Within r2SCAN, an unsupported Ø 0.58 nm nanowire with [010] axial orientation, made of RhSi (rhodium monosilicide) (Pnma) (6 atoms per repeat, as Rh3Si3) (remark: not checked against measurements) is found to have an energy ΔE above the bulk crystalline phase (T = 0 K) of 1.220 eV per atom and an effective surface energy γ_eff at 0 K (excess energy per nominal area) of 2.08 J/m2.

Within r2SCAN, fluorine incorporated on the oxygen sublattice paired with nitrogen incorporated on the oxygen sublattice in HfZrO4 (hafnium zirconate) (Pc) (polar orthorhombic phase, Hf and Zr in alternate (001) planes, charge -2, on the O site with 2 Zr at 2.04 to 2.16 Å and 1 Hf at 2.13 Å and the O site with 2 Hf at 2.12 to 2.24 Å and 2 Zr at 2.15 to 2.26 Å) (remark: such values missed their lab check) is found to have an initial-state O 1s core-level shift (CLS, binding-energy scale) from pristine bulk for one atom in the shell 4.0 Å from the defect center, higher in value of the shell's 2 site classes of -0.11 eV, an O 1s initial-state CLS (binding-energy scale, perfect-crystal reference) of one atom at a distance of 4.1 Å from the defect centre of -0.26 eV and an O 1s initial-state CLS (binding-energy scale, perfect-crystal reference) of one atom at a distance of 6.6 Å from the defect centre of -0.50 eV.

Within r2SCAN+rVV10, the reaction MoCl5 → MoCl4* + Cl* at a full inhibitor layer of trimethoxy(propyl)silane (bound by Si(nPr)(OMe)3 → SiC6H15O3* + ½ H2; 1.9 per nm²) on clean ruthenium (0001) surface (1.57 nm² cell) (remark: an unconfirmed saddle; the inhibitors move aside, over an unknown barrier) is found to have an interatomic distance between the reacting molybdenum and chlorine atoms at the transition state of 2.88 Å and an interatomic distance between the reacting chlorine and ruthenium atoms at the transition state of 2.45 Å.

OH on NH-terminated TiN(111), with 1 ML NH in the next-layer N sites (coverage 1.08 per nm², intact) was studied in r2SCAN+rVV10 (remark: an idealized termination; a bond of the surface opens), where its net charge of the adsorbed species by Bader partitioning equals -0.62 e, its change in surface work function due to the adsorbate equals 0.01 eV and its modulus of the adsorbate's Hirshfeld-projected spin magnetic moment equals 0.00 μ_B.

Randomly distributed Al_W substitutional defects in W (wolfram) (Im-3m) (3.0 per 100 lattice sites) was studied in PBEsol, where its RMS atomic displacement from lattice sites equals 0.02 Å and its largest principal strain against the perfect crystal at equal volume (in any cell, uncertain by up to 2 points) equals 0.1 %.

PO adspecies on the Al termination of RuAl(100) was studied in rev-vdW-DF2, where its net charge of the adsorbed species by Bader analysis equals -2.10 e, its work function change upon adsorption at one adsorbate per 1.07 nm² equals 0.53 eV and its highest adsorbate normal-mode frequency (harmonic approximation) equals 559 cm^-1.

The etch step CH3Cl(g) → CH3 (on 1 Ge) + Cl (on 1 Ge) (CH3Cl breaking its C-Cl bond) on bare Ge(100), with buckled dimers (p(2×2)) (1.28 nm² cell) was studied in r2SCAN+rVV10 (remark: not checked against measurements), where its energy barrier from the adsorbed state equals 0.29 eV, its transition-state energy relative to the separated reactants equals -0.27 eV, its reverse activation barrier, Ea,rev equals 2.11 eV and its maximum energy climb along the reaction path, from any state to a later one equals 0.29 eV.

Experiment gives Si (Fd-3m) a defect level above the valence band of 0.62 eV (for Au, acceptor, 0/- transition). A substitutional gold atom in diamond cubic elemental silicon (Fd-3m) (in its lowest form at each charge) was studied in HSE06 (remark: the spin is unsure), where its E(0/−) - E_VBM equals 0.61 eV, its pressure coefficient of ε(0/-1) − EV equals -2 meV/GPa and its ∂(E_CBM − ε(0/-1))/∂P equals -15 meV/GPa.

Within HSE06 on r2SCAN geometries, an O atom (bonded to 1 In, 2 Ga and 1 Zn; 3.96 Å from the defect) at interstitial H (charge -1; as H on metal; nearest metals Ga at 1.6 Å, Ga at 2.1 Å, Zn at 3.3 Å, In at 3.3 Å and Ga at 3.3 Å) in a-InGaZnO4 (remark: such values missed their lab check; a learned potential made the glass; usually not the lowest form at this charge) is found to have an electric quadrupole coupling constant C_Q of the O-17 nucleus of -3.63 MHz.

The reaction Hf(OiPr)4 → Hf(OiPr)3* + OiPr* (Hf(OiPr)4 = tetraisopropoxohafnium) on a-TiO2 slab with 4.1 surface OH per nm² (1.46 nm² cell, gas at 10 Pa) was studied in transition-state theory on r2SCAN+rVV10 (remark: this method missed its lab check on sticking probabilities; a lower path may exist; one patch of a glass that a learned potential made), where its log10(A / s⁻¹) for the reaction from the adsorbed state at 250 °C equals 14.1 and its lg(k/s⁻¹) for the reaction starting from the adsorbed state, 250 °C equals 6.0.

(Sc, Mo)-codoped t-ZrO2 (P42/nmc) with dopants on 6.25% and 3.12% of cation sites, respectively (stress-free, one quasi-random Zr29Sc2MoO64 cell) was studied in r2SCAN+rVV10 (remark: not checked against measurements), where its polycrystalline bulk modulus in the Hill approximation equals 188 GPa and its isotropic aggregate shear modulus, (GV + GR)/2 equals 67 GPa.

Within r2SCAN molecular dynamics, one impact of a neutral 14.3 eV Xe atom on clean (111) surface of platinum (incident at 45° from the normal, on a line that passes 1.17 Å from Pt at the top and 1.94 Å from Pt at the top, slab at 0 K, depths below the host's highest atom, negative above it) (remark: one trajectory, not a mean) is found to have a depth coordinate of the projectile at time 1.3 fs of -4.23 Å, a depth coordinate of the projectile at time 16.5 fs of -3.73 Å, a depth coordinate of the projectile at time 30.6 fs of -3.27 Å, a depth coordinate of the projectile at time 44.8 fs of -2.81 Å, a depth coordinate of the projectile at time 59.1 fs of -2.35 Å and a depth coordinate of the projectile at time 74 fs of -1.92 Å.

Within ωB97M-V//ωB97X-D3(BJ), Cl atom loss from gas-phase MoF3Cl⁻ to give MoF3⁻ (remark: not checked against measurements; a ground state's spin is unsure) is found to have an energy change on dissociation at 0 K of 4.58 eV.

an isolated system of one neutral molybdenum atom and one neutral hafnium atom (lowest electronic state found, relative to the separate atoms) was studied in scalar-relativistic MP2 (remark: not checked against measurements; lacks spin-orbit coupling, which matters here; less sure, as one determinant describes the pair poorly), where its interaction energy ΔE_int at 2.2 Å equals -3.777 eV.

Within HSE06 on r2SCAN geometries, an O atom (bonded to 2 In and 1 Ga; 2.82 Å from the defect) at an O vacancy (charge +2; the missing O was bonded to 2 In and 2 Ga; nearest metals Ga at 2.2 Å, In at 2.6 Å, In at 2.7 Å, Ga at 2.7 Å and Ga at 3.4 Å) in a-In-Ga-O (cation ratio In:Ga = 2:1) (remark: such values missed their lab check; a learned potential made the glass; the sign means little, as η is near 1) is found to have an electric quadrupole coupling constant C_Q of the O-17 nucleus of 3.67 MHz.

Within ωB97M(2)//PBE0-D3(BJ), the gas-phase reaction SnMe3(NHEt) → SnMe3(NH2) + C2H4 (remark: not checked against measurements) is found to have a ΔH_rxn at 298 K of 64.3 kJ mol⁻¹.